Simulation summary

With MACE-MPA-0 (machine-learned potential), we obtain for La2Mo4O15 (P21/c) (+1% biaxial strain in the (001) plane) an energy relative to the unstrained cell of 0.624 meV/atom and a mean in-plane stress, positive in tension of 0.626 GPa.

Calculations on Fe2Co3Ga (P-3m1) (+1% biaxial strain in the (0001) plane) with MACE-MPA-0 (machine-learned potential) yield an energy relative to the unstrained cell of 3.280 meV/atom and a mean in-plane stress, positive in tension of 4.387 GPa.

With PBEsol+D3(BJ), we obtain for ordered MgSe0.5S0.5 (P-4m2, No. 115) (-1% uniaxial strain along [100]) an energy relative to the unstrained cell of 0.372 meV/atom and a uniaxial stress, positive in tension of -0.454 GPa.

With PBEsol, we obtain for stannite Cu2CdSiTe4 (I-42m) (-1.5% biaxial strain in the (100) plane) an energy relative to the unstrained cell of 2.666 meV/atom and a mean in-plane stress, positive in tension of -1.017 GPa.

With Stillinger-Weber (force field), we obtain for an ultrathin sheet of ordered W0.5Mo0.5S1.5Se0.5 (-1% uniaxial strain in its plane, at right angles to a shortest lattice vector) an energy relative to the unstrained cell of 0.994 meV/atom and a uniaxial stress, positive in tension of -1.107 N/m.

With MACE-MPA-0 (machine-learned potential), we obtain for ordered Sn2.5Si1.5Pb (Imm2, No. 44) (+0.5% biaxial strain in the (001) plane) (remark: doubtful: it relaxed to a cell whose proportions differ from the given one's by over 8%) an energy relative to the unstrained cell of 0.104 meV/atom and a mean in-plane stress, positive in tension of 0.107 GPa.

With PET-MAD-S 1.6 (machine-learned potential), we obtain for Hg2PoTe (P4/mmm, No. 123) (+2% uniaxial strain along [110]) an energy relative to the unstrained cell of 1.470 meV/atom and a uniaxial stress, positive in tension of 0.713 GPa.

Calculations on calcium metagermanate wollastonite (P-1, No. 2) (+1.6% biaxial strain in the (001) plane) with r2SCAN yield an energy relative to the unstrained cell of 3.529 meV/atom and a mean in-plane stress, positive in tension of 2.656 GPa.

With GAM, we obtain for pyrite-type PbO2 (Pa-3) (+3% uniaxial strain along [111]) an energy relative to the unstrained cell of 5.451 meV/atom and a uniaxial stress, positive in tension of 4.429 GPa.

With PBEsol, we obtain for NiPt (Pmmn, No. 59) (-1% uniaxial strain along [001]) an energy relative to the unstrained cell of 0.882 meV/atom and a uniaxial stress, positive in tension of -2.409 GPa.

Calculations on Ga5N2P2As (Imm2) (+1% uniaxial strain along [010]) with PBEsol yield an energy relative to the unstrained cell of 0.830 meV/atom and a uniaxial stress, positive in tension of 1.564 GPa.

Calculations on Ga4Sb2SnTe (Fmm2, No. 42) (+2.4% biaxial strain in the (001) plane, other dimensions held) with Hartree-Fock yield an energy relative to the unstrained cell of 12.87 meV/atom and a mean in-plane stress, positive in tension of 2.609 GPa.